rev-vdW-DF2 gives the band of the Ga-O stretch of OH bonded to Ga (mixed with the motion of the slab's own bonds; 6 modes per cell) on GaAs(110) with 1 ML OH atop surface Ga and 1 ML H atop surface As (one per site) (1.4 nm² per periodic cell) an intensity-weighted average harmonic wavenumber of 598 cm^-1. HSE06 gives a Ga vacancy defect paired with Si at the Ga position in monoclinic gallium(III) oxide (charge -1, spin 1/2, on the Ga site with 4 O at a mean 1.84 Å and the Ga site with 4 O at a mean 1.84 Å, about Cs symmetry, nucleus: Ga with 6 O at 1.91 to 2.12 Å, 2.01 Å from the atom with the most spin) (remark: this charge is never the stable one; the isotropic part lacks core polarization) a ⁶⁹Ga principal hyperfine coupling constant (smallest in magnitude) of -77.9 MHz, a middle principal value of A(⁶⁹Ga) by magnitude of -79.6 MHz and a ⁶⁹Ga A-tensor eigenvalue of largest magnitude of -80.6 MHz. ωB97X-D3(BJ) gives gaseous GaH2F⁻ (doublet, anion of: fluorodihydridogallium) a zero-point energy of 0.358 eV. PBEsol predicts that diffusion of the interstitial H in bulk CsCl-type NiAl (remark: not checked against measurements) has a migration energy (E$_{m}$) of 0.56 eV. r2SCAN predicts that Re at the Zr position in m-zirconium dioxide (spin magnetic moments of 0 and 1 μB in charge states +3 and +2, respectively) has a mass-weighted structural difference ΔQ = (Σ m$_{i}$ ΔR_i²)^½ between charge states +3 and +2 of 1.53 amu^½ Å and a largest single-atom relaxation between charge states +3 and +2 of 0.12 Å. HSE06-D3//r²SCAN+rVV10 predicts that dicobalt hexacarbonyl tert-butylacetylene adsorbed on AlN(0001), with NH2 on three in four of the top Al atoms and NH3 on the rest (molecular adsorbate, areal density 1.00 nm⁻²) (remark: not checked against measurements; the slab has an unscreened polarization field) has an E$_{ads}$ (negative for stable adsorption) of -0.99 eV. RPBE//r²SCAN+rVV10 gives the etch step (*Si)3Si• + SF6(g) → (*Si)3SiF + SF5(g) (the dangling bond taking F from SF6) on Si(111) capped by a monolayer of F, one on each topmost Si (1.15 nm² slab cell) (remark: r2SCAN+rVV10 missed its lab check on barriers; semilocal DFT tends to lower or remove radicals' barriers) an activation energy E$_{a}$, referenced to the adsorbed state of 0.19 eV, a transition state energy with respect to the separated reactants of 0.32 eV, a reverse activation energy from the adsorbed products of 1.91 eV and a largest cumulative energy rise from any state to a later one on the reaction and desorption pathway of 0.32 eV. HSE06 on r²SCAN geometries gives an O atom (bonded to 2 In and 1 Ga at 1.91 to 2.10 Å) in amorphous indium gallium zinc oxide with an atomic ratio of In:Ga:Zn = 3:1:2 (quenched, defect-free, sample ID 4) (remark: such values missed their lab check; a learned potential made the glass) a ¹⁷O quadrupolar coupling constant C_Q of 5.30 MHz. r2SCAN predicts that Ge at the Si position paired with C at the Si position in alpha-quartz silica (space group P3$_{2}$21) (C1-symmetric defect with net charge +1) has an interatomic distance d_C–O from the defect C, averaged over 3 adjacent O atoms of 1.282 Å and a net μ$_{spin}$ of 1 μB. PBEsol gives interstitial C at the asymmetric 35.4° grain boundary (1 -4 1)/(-11 -4 5) (Σ27) in bcc Mo (site ranked 64 of 67 from the most stable by a learned potential, 0.79 solute atoms per nm²) (remark: not checked against measurements) a segregation energy relative to the most stable bulk Mo site (negative = bound) of -0.27 eV. harmonic transition-state theory on rev-vdW-DF2 predicts that conversion of the ring species cyclo[CH$_{2}$CH$_{2}$CH$_{2}$CH$_{2}$CH$_{2}$CH$_{2}$]* to cyclo[CH$_{2}$CH$_{2}$CH$_{2}$CH$_{2}$CH$_{2}$CH]* with release of H* onto Ir(211) (remark: this method missed its lab check on barriers) has a base-10 logarithm of the forward reaction rate constant in s⁻¹ at 200 °C of 10.3, a base-10 logarithm of the forward reaction rate constant in s⁻¹ at 300 °C of 10.7, a base-10 logarithm of the forward reaction rate constant in s⁻¹ at 400 °C of 11.0, a log10 of the backward rate constant in site⁻¹ s⁻¹ at 300 °C and unit coverages of 4.9 and a base-10 logarithm of the reactive sticking coefficient at 300 °C of 0.0. B3LYP-D4/C-PCM with no outer waters predicts that aqueous [Ag(C6H5N3)(H2O)3]⁺ (roughly tetrahedral, singlet, ligand bound by 1 ring N, protonated at ring N; ligand, in any protonation state: benzotriazole) (remark: a structure keeps a stray imaginary mode) has a highest normal-mode frequency (harmonic) of 3838 cm^-1.